Calculated properties

compound; symmetry; system; method; remark; hole conductivity effective mass (directional harmonic mean) [m_0]
GaB3N3P; P3m1, no. 156; -; PBE+D3(BJ); doubtful: the gap is so narrow that the bands may be inverted; 0.484
antifluorite Li2Te; -; -; r²SCAN+D3(BJ); -; 0.487
GeSiS2Se2; C2, no. 5; C2 ordered phase, 50% dissimilar pairs; optB88-vdW; doubtful; 0.563
SrBiSbO6; P312, no. 149; pressurized to 5 GPa; PBEsol; -; 3.312